Compound & Space group & Method & Remark & ΔHf [eV/atom] & observed \\
\hline
SrSc₂In₃ & P4/mmm & hybrid DFT (HSE06) & doubtful: it includes the strain energy of another functional's geometry & -0.5 & - \\
KRb₂F₃ & I4/mmm & SevenNet-l3i5 (machine-learned potential) & - & -2.5 & - \\
wolframite indium niobate & - & DFT (LDA) & - & -2.6 & - \\
molybdenum disilicide & P4/mmm & hybrid DFT (HSE06) & - & -0.1 & MoSi2 (tetragonal, I4/mmm): formation enthalpy = -131.8 kJ/mol (298 K) \\
ZrGeS₂Se₂ & P3̄m1 & r2SCAN+rVV10 & - & -1.0 & - \\
TiNiGe & Pnma & BLYP & doubtful: it includes the strain energy of another functional's geometry & -0.5 & - \\
V3IrPt2 & C2/m & OFR2 & - & -0.6 & - \\
In5NP4 & R3m & vdW-DF3-opt1 & doubtful: it includes the strain energy of another functional's geometry & -0.1 & - \\